RPBE predicts that an interstitial carbon impurity at the Σ3 (111)[1-10] symmetric tilt grain boundary in body-centered cubic molybdenum (one C atom per 0.17 nm² of boundary, pulled along its normal at 0 K with the lateral lattice held, 30-site bicrystal 4.5 Å across at its narrowest with boundaries 14 Å apart, strain counted from the clean bicrystal's length, tension positive) (remark: a rearranged structure's, as it has already given way in part) has a normal stress (at 18% strain) of 30.1 GPa, a normal stress (at 21% strain) of 32.4 GPa, a normal stress (at 22.5% strain) of 33.3 GPa and a normal stress (at 23.25% strain) of 33.8 GPa.
DFT (PBEsol) predicts that the Σ3 (111)[1-10] symmetric tilt grain boundary in fcc Cu (pulled along its normal at 0 K with the lateral lattice held, 12-site bicrystal 2.5 Å across at its narrowest with boundaries 12 Å apart, 450 eV cutoff, strain counted from the clean bicrystal's length, tension positive) (remark: not fully relaxed) has a normal stress (at 20.25% strain) of 14.9 GPa and a normal stress (at 21% strain) of 17.5 GPa.
DFT (PBEsol) predicts that an interstitial boron impurity at the Σ3 (111)[1-10] symmetric tilt grain boundary in body-centered cubic tungsten (one B atom per 0.17 nm² of boundary, pulled along its normal at 0 K with the lateral lattice held, 30-site bicrystal 4.5 Å across at its narrowest with boundaries 14 Å apart, strain counted from the clean bicrystal's length, tension positive) has a normal stress (at 0% strain) of -6.9 GPa, a normal stress (at 3% strain) of 8.0 GPa, a normal stress (at 6% strain) of 19.6 GPa, a normal stress (at 9% strain) of 28.3 GPa, a normal stress (at 12% strain) of 34.4 GPa and a normal stress (at 15% strain) of 39.1 GPa.